DFT results

| Crystal | System | Method | Electron affinity χ [eV] |
|---|---|---|---|
| CsLiPbSe2 | (001) slab, roughly 10 angstroms thick, using the ordered phase's crystallographic axes | DFT (PBEsol) | 2.31 |